DFT results

We ran GFN1-xTB (tight binding) on C$_5$Si$_3$ (P$\bar{4}$3m) ((001) in-plane biaxial strain of -0.75%) and found that its energy relative to the unstrained cell is 1.553 meV/atom and its mean in-plane stress, positive in tension is -3.421 GPa.

We ran PET-OMat-S (machine-learned potential) on ZrTiSi2 (Pmn21) (-0.5% biaxial strain in the (001) plane) and found that its energy relative to the unstrained cell is 0.751 meV/atom and its mean in-plane stress, positive in tension is -1.476 GPa.

We ran PBE on As$_2$GaIn (Cm) (uniaxial strain ∥ [100]: +1.2%) and found that its energy relative to the unstrained cell is 0.937 meV/atom and its uniaxial stress, positive in tension is 0.984 GPa.

We ran MACE-MPA-0 (machine-learned potential) on rutile SnO2 (P42/mnm) (+2% uniaxial strain along [100], other dimensions held) and found that its energy relative to the unstrained cell is 3.336 meV/atom and its uniaxial stress, positive in tension is 4.199 GPa.

When Si$_9$Sn (R3m) (+2.25% shear deformation between [11$\bar{2}$0] and [0001]) is calculated with PBE, the energy relative to the unstrained cell is 1.524 meV/atom and the shear stress is 1.013 GPa.

We ran revPBE+D3(BJ) on GeN$_8$Sn$_5$ (Pm) ((001) in-plane biaxial strain of +2%) (remark: doubtful: it includes the strain energy of another functional's geometry) and found that its energy relative to the unstrained cell is 12.80 meV/atom.

We ran PET-OMAD-S (machine-learned potential) on Ba2TiZrO6 (P4/mmm) (+2% uniaxial strain along [100]) and found that its energy relative to the unstrained cell is 4.135 meV/atom and its uniaxial stress, positive in tension is 4.849 GPa.

When Fe$_2$HfMgPt$_2$ (Imm2) ((001) in-plane biaxial strain of -1%) is calculated with MACE-MPA-0 (machine-learned potential), the energy relative to the unstrained cell is 2.528 meV/atom and the mean in-plane stress, positive in tension is -2.637 GPa.

When BSc$_3$Sn (Pm$\bar{3}$m) (uniaxial strain ∥ [111]: -2%) is calculated with LDA, the energy relative to the unstrained cell is 3.855 meV/atom and the uniaxial stress, positive in tension is -3.319 GPa.

We ran r2SCAN on AlN (F-43m) (-1% uniaxial strain along [001]) and found that its energy relative to the unstrained cell is 0.620 meV/atom and its uniaxial stress, positive in tension is -1.887 GPa.

When Nb3Sb (Pm-3n) (-3.6% biaxial strain in the (001) plane) is calculated with LDA, the energy relative to the unstrained cell is 62.50 meV/atom and the mean in-plane stress, positive in tension is -16.72 GPa.

We ran PET-OMAD-S (machine-learned potential) on PtSiZr (P4$_2$22) (uniaxial strain ∥ [100]: +0.5%) and found that its energy relative to the unstrained cell is 0.039 meV/atom and its uniaxial stress, positive in tension is 0.187 GPa.

We ran r2SCAN on CoNi$_4$Si$_{10}$ (I4/m) (under biaxial strain of +2% in the (001) plane, other dimensions fixed) (remark: doubtful) and found that its energy relative to the unstrained cell is 11.37 meV/atom.

We ran RPBE+D3 on GaLuO$_3$ (P3m1) (under biaxial strain of -3.6% in the (0001) plane, other dimensions fixed) and found that its energy relative to the unstrained cell is 40.91 meV/atom and its mean in-plane stress, positive in tension is -15.16 GPa.

When Y3Sc3InN7 (R3m) (+3% uniaxial strain along [0001], other dimensions held) is calculated with PBE, the energy relative to the unstrained cell is 12.21 meV/atom and the uniaxial stress, positive in tension is 10.06 GPa.

When As$_4$S$_3$Se$_3$ (Cm) ((100) in-plane biaxial strain of -0.75%) is calculated with PBE+D3(BJ), the energy relative to the unstrained cell is 1.026 meV/atom and the mean in-plane stress, positive in tension is -0.826 GPa.